{"formula": "SrFeSi₂O₆", "sg": "No. 14", "xc": "r2SCAN+U", "computed minimum direct band gap [eV]": 3.32}
{"formula": "As₂Te₃", "sg": "No. 173", "lab value": "As2Te3 (monoclinic, C2/m): band gap 1.0 eV (0 K)", "xc": "HSE06", "computed minimum direct band gap [eV]": 1.31}
{"formula": "cesium indium gallium oxide (Cs₂InGaO₄)", "sg": "No. 82", "xc": "HSE06", "computed minimum direct band gap [eV]": 4.04, "computed SOC-corrected band gap [eV]": 4.00}
{"formula": "NaV(SO₄)F₂", "sg": "No. 56", "xc": "r2SCAN+U", "computed minimum direct band gap [eV]": 1.85}
{"formula": "scandium molybdenum oxide (ScMoO₃)", "sg": "No. 148", "xc": "r2SCAN+U", "computed minimum direct band gap [eV]": 3.51}
{"formula": "Ag2Pt3S4", "sg": "P21/c", "xc": "r2SCAN+rVV10", "computed minimum direct band gap [eV]": 0.90}
{"formula": "AuGeP", "sg": "No. 160", "xc": "HSE06", "computed minimum direct band gap [eV]": 1.85}
{"formula": "cesium silver iodide (CsAgI₂)", "sg": "No. 63", "xc": "HSE06", "computed minimum direct band gap [eV]": 3.57}
{"formula": "potassium lithium germanide (K₃LiGe₄)", "sg": "No. 62", "xc": "HSE06", "computed minimum direct band gap [eV]": 1.66, "computed SOC-corrected band gap [eV]": 1.66}
{"formula": "copper oxide (CuO)", "sg": "No. 57", "xc": "r2SCAN+U+rVV10", "computed minimum direct band gap [eV]": 1.80}
{"formula": "Li3Be2(PO4)F4", "sg": "I-4", "xc": "r²SCAN", "computed minimum direct band gap [eV]": 7.62}
{"formula": "BaCdPF", "sg": "No. 129", "xc": "HSE06", "computed minimum direct band gap [eV]": 1.87}
{"formula": "calcium zinc iridium oxide (Ca₂ZnIrO₆)", "sg": "No. 14", "xc": "HSE06", "computed minimum direct band gap [eV]": 1.77}
{"formula": "barium manganese oxide (BaMnO₂)", "sg": "No. 122", "xc": "HSE06", "computed minimum direct band gap [eV]": 3.52}
{"formula": "cesium yttrium bismuth selenide (Cs₃YBi₂Se₆)", "sg": "No. 12", "xc": "HSE06", "computed minimum direct band gap [eV]": 2.41}
{"formula": "lanthanum tantalum niobium nitride (LaTa₂NbN₆)", "sg": "No. 14", "xc": "r2SCAN+rVV10", "computed minimum direct band gap [eV]": 1.65}